Crystal & Space group & Case & Functional & Remark & Result \\
\hline
NbTaS$_3$Se & P3m1, No. 156 & - & r2SCAN & - & density of states N(E) averaged over approximately E$_F$ ± 0.2 eV 0.574 states/eV per atom \\
Sr$_2$TiGaN & P4/mmm, No. 123 & - & PBEsol & without LO-TO splitting & highest Γ-point phonon frequency 381 cm^-1 \\
Ba$_2$CoGa & R3m, No. 160 & ε_[11$\bar{2}$0] = +1%, uniaxial & PBEsol & doubtful & ⟨v$_F$⟩ 2.077 10⁵ m/s \\
NaRhF6 & R-3 & - & HISS & - & calculated bandgap 2.98 eV \\
Al$_3$AsSb$_2$ & I$\bar{4}$m2, No. 119 & ε_[001] = +3%, uniaxial & PBEsol+D3(BJ) & - & average volume per atom 26.4 Å^3/atom \\
Li$_3$Ag$_2$AuAt$_6$ & P31m, No. 157 & - & r²SCAN-L & - & hole effective mass m$_h$* harmonically averaged over directions 0.428 m₀ \\
CuHf$_2$P$_3$ & P$\bar{4}$m2, No. 115 & - & PBEsol & - & average volume per atom 15.9 Å^3/atom \\
Au$_2$AgSn$_2$ & P$\bar{3}$m1, No. 164 & same cell size and shape as Pd$_2$AgSn$_2$ & r²SCAN+D3(BJ) & doubtful & density of states N(E) averaged over approximately E$_F$ ± 0.2 eV 0.319 states/eV per atom \\
ZrSn2S3Se3 & P3m1 & +1% biaxial strain in the (0001) plane & DD-r²SCANH & - & calculated smallest valence-to-conduction band gap at the same k-point 1.937 eV \\
Ca$_2$HfZrSbP$_3$ & Pm, No. 6 & - & PET-MAD-S 1.6 (machine-learned potential) & - & lowest optical-branch frequency at the BZ center (negative for an imaginary mode) 69.27 cm^-1 \\
Si$_2$CSn & Fmm2, No. 42 & - & PET-OMAD-S (machine-learned potential) & - & formation energy from the elements 0.40 eV per atom \\
NbWB2 & Pmc21 & - & PET-OMat-S (machine-learned potential) & - & polycrystalline shear modulus in the Voigt-Reuss-Hill approximation 174.5 GPa; modulus of elasticity (Hill average) 436.5 GPa; ν (Hill average) 0.251; longitudinal sound speed in the polycrystalline material 6.822 km s⁻¹; transverse sound velocity v$_t$ of the polycrystalline aggregate 3.936 km s⁻¹; θ$_D$ from elastic constants 585.1 K \\
BaSr$_2$NiO$_4$ & C2/c, No. 15 & P = 5 GPa & HSE06 & without LO-TO splitting & highest Γ-point phonon frequency 655 cm^-1 \\
Sc$_2$SrSnO$_6$ & R3, No. 146 & - & LDA & - & electron band mass 0.51 m₀ \\
Ba$_2$Cu$_3$O$_5$ & Cmmm, No. 65 & - & r2SCAN & without LO-TO splitting & highest Γ-point phonon frequency 569 cm^-1 \\
YSc$_2$N & R$\bar{3}$m, No. 166 & - & r2SCAN & - & resistivity–mean free path product in the basal plane 15.11 10⁻¹⁶ Ω m²; c-axis resistivity scaling figure of merit (ρ$_{0λ}$) 15.50 10⁻¹⁶ Ω m² \\